Simulation summary

rubidium calcium hydride (space group Pm-3m), ion: H, by: vacancy; the learned potential PET-MAD (on structures that it relaxed and DFT didn't); Em for H vacancy migration (ML potential) 0.38 eV; H vacancy migration barrier for 3D diffusion (machine-learning potential) 0.38 eV
Rb2CaH4 (space group I4/mmm), ion: H, by: vacancy; the learned potential PET-MAD (on structures that it relaxed and DFT didn't); Em for H vacancy migration (ML potential) 0.44 eV; H vacancy migration barrier for 3D diffusion (machine-learning potential) 0.85 eV